Calculated properties

## Sc2AsI2 (space group P-3m1)
r2SCAN+rVV10 results
heat of formation: -1.53 eV atom⁻¹

## Zr6BAs2 (space group P-62m, No. 189)
r2SCAN results
EFG Vzz (B): -0.87 ×10²¹ V/m²
B quadrupolar asymmetry parameter ηQ: 0.00
absolute value of the nuclear quadrupole coupling constant of boron: 0.853 MHz
highest-frequency B NQR line: 0.427 MHz
EFG Vzz (As): -0.59 ×10²¹ V/m²
As quadrupolar asymmetry parameter ηQ: 0.00

## V2RhPt9 (space group P4/mmm, No. 123)
r2SCAN results
NN V–Pt separation: 2.69 Å
Pt–Pt nearest-neighbor distance: 2.74 Å
NN Rh–Pt separation: 2.75 Å

## SrIn3Ga (space group I4mm, No. 107)
r2SCAN results
⟨q_Bader⟩(Sr): 1.41 e
⟨q_Bader⟩(In): -0.30 e
⟨q_Bader⟩(Ga): -0.51 e